phonons at Γ and the response to a field (r2SCAN) run on Cd4GeS6 (Cc) finished: static permittivity, as AMSET was given it = 10.9, polar phonon's effective energy = 24 meV
phonons at Γ and the response to a field (r2SCAN+rVV10) run on ordered CdTe0.75Se0.25 (Pmm2, no. 25) finished: static permittivity, as AMSET was given it = 10.5, polar phonon's effective energy = 22 meV
phonons at Γ and the response to a field (r2SCAN) run on ordered Ge0.125Si0.875O2 (Immm, no. 71) finished: static permittivity, as AMSET was given it = 11.0, polar phonon's effective energy = 114 meV
phonons at Γ and the response to a field (r2SCAN) run on ordered Mg0.5Zn0.5SiAs2 (I-4, no. 82) finished: static permittivity, as AMSET was given it = 11.9, polar phonon's effective energy = 38 meV
phonons at Γ and the response to a field (r2SCAN) run on SrSn2O3 (Pnma, no. 62) finished: static permittivity, as AMSET was given it = 15.7, polar phonon's effective energy = 49 meV
phonons at Γ and the response to a field (r2SCAN) run on BiZnO3 (R3, no. 146) finished: static permittivity, as AMSET was given it = 27.5, polar phonon's effective energy = 52 meV
phonons at Γ and the response to a field (r2SCAN) run on BaYCuS3 (Cmcm, no. 63) finished: static permittivity, as AMSET was given it = 14.1, polar phonon's effective energy = 30 meV
phonons at Γ and the response to a field (r2SCAN+rVV10) run on La3AgSnSe7 (P63, no. 173) finished: static permittivity, as AMSET was given it = 16.6, polar phonon's effective energy = 22 meV